With r2SCAN, we obtain for intermetallic YCoIn₄Ga in P4/mmm a volume-normalized absorption cross section of a small nanosphere in water (400–700 nm) of 11 μm²/μm³ and a volume-normalized absorption cross section of a small nanosphere in water (700–1350 nm) of 4.6 μm²/μm³.